| Formula | Symmetry | Case | Method | Theoretical largest Eg near the Fermi energy [eV] | Theoretical gap between the highest occupied and lowest unoccupied levels [eV] |
|---|---|---|---|---|---|
| SnPt3S4Se4 | P-3m1 | point defect S_Se⁰ (next to 3 Pt), 36-atom simulation cell | HSE06+D3(BJ) | 0.981 | 0.981 |